First-principles data

Ni2Al3 (P-3m1), jump of one host Al atom into a neighboring Al vacancy, 2.88 Å jump with fractional vector 0.33, 0.67, -0.35, from the 1a Al site to the 2d Al site by r2SCAN + a wind-force scattering model (remark: this method missed its lab check; its sign is often wrong in transition metals) => K (= Z*w·ρ, j ∥ jump direction, negative along the electron flow) -92 μΩ·cm, wind effective valence multiplied by resistivity, K, for current flow parallel to c (negative sign for a wind force along the electron flow) -72 μΩ·cm, wind-force coefficient K, product of the wind effective valence and the resistivity, with current normal to the c axis (negative = pushed with the electron flow) -102 μΩ·cm
Al (Fm-3m), jump of one solute Mg atom into a neighboring Al vacancy, 2.83 Å jump with fractional vector 0, 0.5, 0.5 by r2SCAN + a wind-force scattering model (remark: this method missed its lab check; the calculated sign isn't robust) => K (= Z*w·ρ, j ∥ jump direction, negative along the electron flow) 4 μΩ·cm
Ni-Al compound Ni5Al3 (Cmmm, No. 65), hop of a host Ni atom into an adjacent Ni vacancy, initial site Ni 4e, final site Ni 4h, separation 2.64 Å, fractional Δx = 0.03, Δy = -0.25, Δz = 0.5, axial ratio b/a above 1 by RPBE + a wind-force scattering model (remark: the same calculation in r2SCAN missed its lab check; its sign is often wrong in transition metals) => K (= Z*w·ρ, j ∥ jump direction, negative along the electron flow) -57 μΩ·cm
vanadium disilicide (P6222, No. 180), hop of a host Si atom into an adjacent Si vacancy, jump distance 2.47 Å, fractional displacement (0.33, 0.16, 0.33) by LAK + a wind-force scattering model (remark: the same calculation in r2SCAN missed its lab check; its sign is often wrong in transition metals) => K (= Z*w·ρ, j ∥ jump direction, negative along the electron flow) -45 μΩ·cm
Al-Hf compound Al3Hf (I4/mmm, No. 139), hop of a host Al atom into an adjacent Al vacancy, Al(2b) → Al(4d) jump, d = 2.96 Å, fractional displacement (0, -0.5, 0.25), D0_22 structure by RPBE + a wind-force scattering model (remark: the same calculation in r2SCAN missed its lab check; the scattering model may not suit this case; its sign is often wrong in transition metals) => K (= Z*w·ρ, j ∥ jump direction, negative along the electron flow) -280 μΩ·cm
gold (Fm-3m, No. 225), exchange of a solute Sn atom with a neighboring Au vacancy, jump distance 2.92 Å, fractional displacement (0, 0.5, 0.5) by r2SCAN + a wind-force scattering model (remark: this method missed its lab check) => K (= Z*w·ρ, j ∥ jump direction, negative along the electron flow) -291 μΩ·cm
ruthenium metal (P63/mmc, No. 194), exchange of a solute Co atom with a neighboring Ru vacancy, jump distance 2.7 Å, fractional displacement (1, 1, 0) by r2SCAN + a wind-force scattering model (remark: this method missed its lab check; rough, as its electronic state may switch along the path; the functionals differ widely; its sign is often wrong in transition metals) => K (= Z*w·ρ, j ∥ jump direction, negative along the electron flow) 36 μΩ·cm
lutetium monosilicide (Cmcm, No. 63), hop of a host Si atom into an adjacent Si vacancy, jump distance 3.75 Å, fractional displacement (0, 0, -1) by LAK + a wind-force scattering model (remark: the same calculation in r2SCAN missed its lab check; its sign is often wrong in transition metals) => K (= Z*w·ρ, j ∥ jump direction, negative along the electron flow) -163 μΩ·cm
scandium monosilicide (Cmcm, No. 63), hop of a host Si atom into an adjacent Si vacancy, jump distance 3.99 Å, fractional displacement (-1, 0, 0) by PBEsol + a wind-force scattering model (remark: the same calculation in r2SCAN missed its lab check; not relaxed in its magnetic state; its sign is often wrong in transition metals) => K (= Z*w·ρ, j ∥ jump direction, negative along the electron flow) -226 μΩ·cm
hafnium disilicide (Cmcm, No. 63), hop of a host Si atom into an adjacent Si vacancy, jump distance 3.4 Å, (Δx, Δy, Δz) = (0, -0.2, -0.5) fractional, start: Si on 4c, dNN(Si-Si) = 2.58 Å, end: Si on 4c, dNN(Si-Si) = 2.39 Å by RPBE + a wind-force scattering model (remark: the same calculation in r2SCAN missed its lab check; its sign is often wrong in transition metals) => K (= Z*w·ρ, j ∥ jump direction, negative along the electron flow) -51 μΩ·cm
copper (Fm-3m, No. 225), exchange of a solute Mn atom with a neighboring Cu vacancy, jump distance 2.53 Å, fractional displacement (0, 0.5, 0.5) by RPBE + a wind-force scattering model (remark: the same calculation in r2SCAN missed its lab check; the functionals differ widely) => K (= Z*w·ρ, j ∥ jump direction, negative along the electron flow) -60 μΩ·cm
Al-W compound Al5W (P6322, No. 182), hop of a host Al atom into an adjacent Al vacancy, migration path starting at Al on 2d and ending at Al on 6g, path vector 0a + -0.33b + 0.25c, length 2.74 Å by PBEsol + a wind-force scattering model (remark: the same calculation in r2SCAN missed its lab check; the calculated sign isn't robust; its sign is often wrong in transition metals) => K (= Z*w·ρ, j ∥ jump direction, negative along the electron flow) 0.000 μΩ·cm